At the rev-vdW-DF2 level, the reaction SiHCl3* → SiCl3* + H* on Ni/Si-terminated NiSi(111) precovered with 1.9 (Cp) per nm² (1.54 nm² cell) (remark: the saddle is mainly another motion than the bond's breaking) shows a Si-H distance in the transition state (breaking bond) of 1.55 Å, a magnitude of the transition state's imaginary frequency (rigid slab) of 79 cm-1, a net Bader charge on the adsorbate in the transition state of -0.13 e and a zero-point correction to the forward barrier of -0.02 eV.
At the rev-vdW-DF2 level, the surface step SiH4* + Br* → SiH3* + HBr* on the Sc/Si-terminated (010) surface of ScSi, indexed with axes c < a < b shows a Si-H distance in the transition state (breaking bond) of 3.18 Å, a H-Br distance in the transition state (forming bond) of 1.48 Å, a magnitude of the transition state's imaginary frequency (rigid slab) of 99 cm-1, a net Bader charge on the adsorbate in the transition state of -1.27 e and a zero-point correction to the forward barrier of -0.13 eV.
At the rev-vdW-DF2 level, H loss from Si3H8* to give SiH3SiHSiH3* and H* on the Si-terminated (110) facet of Mo3Si already carrying 8.9 Si adatoms per nm² (surface cell area 1.35 nm²) (remark: the barrier may be too low, as DFT didn't follow the whole path) shows a Si-H distance in the transition state (breaking bond) of 2.09 Å, a magnitude of the transition state's imaginary frequency (rigid slab) of 500 cm-1, a net Bader charge on the adsorbate in the transition state of -0.36 e and a zero-point correction to the forward barrier of -0.09 eV.
At the rev-vdW-DF2 level, the reaction SiH2I2* → SiHI2* + H* on Si-terminated CoSi2(111) precovered with 6.3 CH2CHCH2 per nm² (1.12 nm² cell) (remark: the surface itself rearranges; the layer rearranges into a higher form than its reference, and a lower one may exist; the search may have missed a lower arrangement of the layer; the barrier may be too low, as DFT didn't follow the whole path) shows a Si-H distance in the transition state (breaking bond) of 2.03 Å, a magnitude of the transition state's imaginary frequency (rigid slab) of 670 cm-1, a net Bader charge on the adsorbate in the transition state of -0.38 e and a zero-point correction to the forward barrier of -0.11 eV.
According to rev-vdW-DF2, the reaction Si2H6* → SiH3SiH2* + H* on Si-terminated NiSi2(111) precovered with 15.6 Ni per nm² (1.15 nm² cell) (remark: the surface itself rearranges) has a Si-H distance in the transition state (breaking bond) of 3.27 Å, a magnitude of the transition state's imaginary frequency (rigid slab) of 426 cm-1, a net Bader charge on the adsorbate in the transition state of 0.17 e and a zero-point correction to the forward barrier of -0.11 eV.
At the rev-vdW-DF2 level, the elementary step Si2H6* → SiH3SiH2* + H* on the F-precovered (10.1 per nm²) Si-terminated RhSi(011) surface of MnP type, axes b < a < c (surface cell area 1.58 nm²) (remark: the layer has a lower arrangement that the search missed; the surface itself rearranges; the layer rearranges into a lower form than its reference; may include a further rebuilding of the surface; the barrier may be too low, as DFT didn't follow the whole path) shows a Si-H distance in the transition state (breaking bond) of 1.76 Å, a magnitude of the transition state's imaginary frequency (rigid slab) of 85 cm-1, a net Bader charge on the adsorbate in the transition state of 0.28 e and a zero-point correction to the forward barrier of -0.04 eV.
According to rev-vdW-DF2, the surface reaction SiH3N(CH3)2* → SiH2N(CH3)2* + H* on silicon-terminated TaSi2(10-12) precovered with 7.9 CH3/nm² (surface cell area 1.53 nm²) (remark: the layer has a lower arrangement that the search missed; the surface itself rearranges) has a Si-H distance in the transition state (breaking bond) of 2.12 Å, a magnitude of the transition state's imaginary frequency (rigid slab) of 339 cm-1, a net Bader charge on the adsorbate in the transition state of -0.80 e and a zero-point correction to the forward barrier of 0.01 eV.
At the rev-vdW-DF2 level, the surface step SiH4* + Br* → SiH3* + HBr* on the Mo/Si-terminated (110) surface of tetragonal MoSi2 shows a Si-H distance in the transition state (breaking bond) of 2.44 Å, a H-Br distance in the transition state (forming bond) of 1.48 Å, a magnitude of the transition state's imaginary frequency (rigid slab) of 168 cm-1, a net Bader charge on the adsorbate in the transition state of -0.31 e and a zero-point correction to the forward barrier of 0.00 eV.
According to rev-vdW-DF2, the SiH4* → SiH3* + H* step on PtSi(011) with Si termination, axes b < a < c, and 6.3 Cl per nm² preadsorbed (surface cell area 1.58 nm²) (remark: the surface itself rearranges) has a Si-H distance in the transition state (breaking bond) of 1.70 Å, a magnitude of the transition state's imaginary frequency (rigid slab) of 92 cm-1, a net Bader charge on the adsorbate in the transition state of 0.24 e and a zero-point correction to the forward barrier of 0.01 eV.
At the rev-vdW-DF2 level, the reaction SiH2OCH(CH3)2* → SiHOCH(CH3)2* + H* on Si/Ti-terminated C54-TiSi2(131) (axes a < b < c) shows a Si-H distance in the transition state (breaking bond) of 3.06 Å, a magnitude of the transition state's imaginary frequency (rigid slab) of 365 cm-1, a net Bader charge on the adsorbate in the transition state of -0.73 e and a zero-point correction to the forward barrier of -0.09 eV.
At the rev-vdW-DF2 level, SiH2I2* dissociation to SiHI2* and H* on the Co/Si-terminated CoSi(100) surface at a preadsorbed CO coverage of 3.4 nm⁻² (surface cell area 1.17 nm²) shows a Si-H distance in the transition state (breaking bond) of 2.60 Å, a magnitude of the transition state's imaginary frequency (rigid slab) of 415 cm-1, a net Bader charge on the adsorbate in the transition state of -0.19 e and a zero-point correction to the forward barrier of -0.06 eV.
At the rev-vdW-DF2 level, the reaction Si3H8* → SiH3SiH2SiH2* + H* on Si-terminated IrSi(011) (axes b < a < c) precovered with 4.4 PF3 per nm² (surface cell area 1.57 nm²) shows a Si-H distance in the transition state (breaking bond) of 1.61 Å, a magnitude of the transition state's imaginary frequency (rigid slab) of 226 cm-1, a net Bader charge on the adsorbate in the transition state of -0.05 e and a zero-point correction to the forward barrier of -0.02 eV.